{"formula": "a free-standing (110) film of 8 cation layers cut from cubic (Fm-3m) ZrO2", "case": "with 3 H2O taken up on each face per 36 Å² cell", "xc": "r2SCAN+rVV10", "remark": "not checked against measurements; the film left that phase as it relaxed, and what it became depends on the search", "half the slab's total excess 2D stress along the 5.08 Å lattice vector (tensile positive) [N/m]": -1.85, "surface excess stress per side of the slab, at right angles to the 5.08 Å cell axis (negative if compressive) [N/m]": -0.96, "abs. excess shear stress (per face, along the 5.08 Å cell axis) [N/m]": 0.02}